compound & space group & functional & remark & result \\
\hline
intermetallic Ni2InGa & P6_3/mmc & r²SCAN & - & volume per atom 14.2 Å^3/atom \\
Pd2Pt & I4/mmm & r²SCAN & - & Pd 4d contribution to N(EF) in states per eV per Pd atom 1.26; Pt 5d contribution to N(EF) in states per eV per Pt atom 1.35 \\
Sc2Ni6C & P4/mmm & r²SCAN & metallic, and in good metals electrons carry most of the heat & Pugh ratio (K/G) 3.43; longitudinal wave velocity 5.84 km s⁻¹; transverse wave speed cT 2.68 km s⁻¹; Debye-averaged speed of sound 3.02 km s⁻¹; Debye temperature 395 K; κ_min 1.2 W/m-K \\
MgHf2Au6 & C2/m & r²SCAN & - & colour parameter L* 74; a* 0.00; CIELAB b* -1; C*ab 1 \\
La3P2Se & P-3m1 & r2SCAN+rVV10 & - & intensity reflection coefficient at 450 nm 29 %; intensity reflection coefficient at 550 nm 28 %; intensity reflection coefficient at 633 nm 25 %; intensity reflection coefficient at 650 nm 23 % \\
cesium cobalt rhodium fluoride (CsCoRhF6) & Imma & r2SCAN+U & - & electron m* (∥ b) 1.0 m_0 \\
C12H17NS2 & P2_1 & r2SCAN+rVV10 & - & formation energy from the elements -0.07 eV atom⁻¹ \\
strontium ruthenium vanadium oxide (SrRuVO6) & P3 & r²SCAN & - & m* of holes parallel to the (001) plane 6.5 m_0; hole effective mass along [001] 16 m_0 \\
HfZr2IrAg2Al3 & Amm2 & r²SCAN & - & optical dielectric constant (real part, 633 nm) 0.83; optical dielectric constant (imaginary part, 633 nm) 16 \\
Li2Mg6Au & P-3m1 & r²SCAN & - & g(EF) 0.29 per eV per atom \\
thallium cobalt niobium sulfide (TlCoNbS3) & P2_1/m & HSE06 & - & calculated direct gap Eg^dir 1.02 eV \\
thallium rhenium bromide (Tl2ReBr6) & Fm-3m & HSE06 & - & calculated direct gap Eg^dir 2.74 eV \\